Compound  Case  Method  Shortest Si–O bond [Å]  max. Si-O bond distance [Å]  Si–C bond length [Å]  Perpendicular height above the outermost heavy atom of the adsorbate-free substrate [Å]
(0001) face of beta-Si$_3$N$_4$ bearing 6.0 NH$_2$ and 6.0 NH species per square nanometre  Si atom (in a molecule with no bond to the surface; bonded to 3 O and C) of intact adsorbed Si(nPr)(OMe)3, surface concentration Γ = 0.67 nm⁻²  r²SCAN+rVV10  1.63  1.64  1.85  3.3